Computed values

DFT-r2SCAN gives Sr2Pd3PtSi4 (P-4m2) a width of the hyperbolic region of 0.00 eV and an average interband contribution to Im(ε) in the 800–2500 nm range of 37.